DFT results

Compound & System & Theory & Remark & Result \\
\hline
outward N diffusion at the Si-terminated h-MoSi$_{2}$(10$\bar{1}$1) surface & 5.6 N/nm² adlayer (4/cell), weakest-bound atom, 2.15–4.3 Å deep → subsurface ≤ 2.15 Å deep, most stable site of each range, rest on the surface & BEEF-vdW + harmonic transition-state theory on rescaled rev-vdW-DF2 geometries and vibrations & not checked against measurements; the layer reconstructs the surface, and other reconstructions may be lower; a lower route may have been missed & decadic logarithm of the 200 °C rate coefficient in s⁻¹ 6.5; decadic logarithm of the 300 °C rate coefficient in s⁻¹ 7.6; decadic logarithm of the 400 °C rate coefficient in s⁻¹ 8.5 \\
phosphorus outdiffusion at the silicon-terminated (111) surface of C54 TiSi$_{2}$ & a < b < c axes, 1.5 P atoms/nm² coverage, out of the favoured site at most 2.15 Å below the surface into the favoured surface site & rev-vdW-DF2 + harmonic transition-state theory & not checked against measurements; the clean surface is partly reconstructed; a host atom moved far off its site; metastable, as a structure with a displaced host atom lies over 1 eV lower; the saddle leads to a state with a displaced host atom & decadic logarithm of the 200 °C rate coefficient in s⁻¹ 5.1; decadic logarithm of the 300 °C rate coefficient in s⁻¹ 6.4; decadic logarithm of the 400 °C rate coefficient in s⁻¹ 7.4 \\
inward C diffusion at Mo(111) & C areal density 1.9 nm⁻², from the energetically preferred site in the top 2.15 Å to that 2.15–4.3 Å below the surface & r2SCAN+rVV10 + harmonic transition-state theory on rescaled rev-vdW-DF2 geometries and vibrations & the same calculation in rev-vdW-DF2 missed its lab check & decadic logarithm of the 200 °C rate coefficient in s⁻¹ -5.7; decadic logarithm of the 300 °C rate coefficient in s⁻¹ -2.4; decadic logarithm of the 400 °C rate coefficient in s⁻¹ -0.1 \\
amorphous hydrogenated silicon carbide (a-SiC:H) containing 42 at.% hydrogen (Si$_{40}$C$_{44}$H$_{60}$ model) & reaction Si-H + H2S → Si-SH + H2 of one molecule with one Si-H bond, one representative 1.49 Å bond, attacked Si coordinated by 2 H and 2 C, leaving H by 1 Si & transition-state theory on r2SCAN+rVV10 & not checked against measurements; the glass is a bond-switching model; may be several orders of magnitude too high; no tunnelling or back reaction & lg k at 25 °C (rate constant k in s⁻¹, reactant molecule already beside the bond) -21.4; log₁₀ k$_{eff}$ (effective rate per bond in s⁻¹, equilibrium with 1 bar gas, 25 °C) -35.6 \\
inward Si diffusion at Rh(110) & Si at 1.6 atoms/nm², initial state the most stable surface site, final state the most stable site 2.15–4.3 Å beneath the surface & rev-vdW-DF2 + harmonic transition-state theory & not checked against measurements; a whole plane shifted sideways, so it may depend on the slab's size; the saddle leads to a state with a displaced host atom & decadic logarithm of the 200 °C rate coefficient in s⁻¹ -31.7; decadic logarithm of the 300 °C rate coefficient in s⁻¹ -24.0; decadic logarithm of the 400 °C rate coefficient in s⁻¹ -18.6 \\
S diffusion from a deeper to a shallower site at Si/Ti-terminated TiSi(210) & axes b < c < a, 1.0 S atoms/nm², from its most stable site up to 2.15 Å deep to that on the surface & r2SCAN+rVV10 + harmonic transition-state theory on rescaled rev-vdW-DF2 geometries and vibrations & not checked against measurements; metastable, as a structure with a displaced host atom lies over 1 eV lower; the saddle leads to a state with a displaced host atom & decadic logarithm of the 200 °C rate coefficient in s⁻¹ 10.4; decadic logarithm of the 300 °C rate coefficient in s⁻¹ 10.9; decadic logarithm of the 400 °C rate coefficient in s⁻¹ 11.2 \\
outward diffusion of B at the Cu(100) surface & 1.7 B atoms/nm², from its most stable site up to 2.15 Å deep to that on the surface & BEEF-vdW + harmonic transition-state theory on rescaled rev-vdW-DF2 geometries and vibrations & not checked against measurements; a host atom moved far off its site; metastable, as a structure with a displaced host atom lies lower & decadic logarithm of the 200 °C rate coefficient in s⁻¹ 11.1; decadic logarithm of the 300 °C rate coefficient in s⁻¹ 11.4; decadic logarithm of the 400 °C rate coefficient in s⁻¹ 11.6 \\
inward N diffusion at Ru(10$\bar{1}$1) & initial state: most stable subsurface site down to 2.15 Å, final state: most stable site 2.15–4.3 Å deep, moving atom: the most weakly adsorbed of 7 N per cell (10.6 nm⁻²), others remain adsorbed & RPBE + harmonic transition-state theory on rescaled rev-vdW-DF2 geometries and vibrations & not checked against measurements & decadic logarithm of the 200 °C rate coefficient in s⁻¹ -1.4; decadic logarithm of the 300 °C rate coefficient in s⁻¹ 1.1; decadic logarithm of the 400 °C rate coefficient in s⁻¹ 2.9 \\